{"compound": "InAl3AsBi3", "space_group": "Amm2", "method": "PET-OMat-S (machine-learned potential)", "bulk modulus [GPa]": 41}
{"compound": "Sc2BiO2", "space_group": "I4/mmm", "method": "DFT (r2SCAN)", "bulk modulus [GPa]": 86}
{"compound": "Hf2Zr2O", "space_group": "P4/mmm", "method": "DFT-PBEsol", "bulk modulus [GPa]": 141}
{"compound": "MgYAlSi2", "space_group": "P3m1", "method": "DFT-PBEsol", "bulk modulus [GPa]": 74}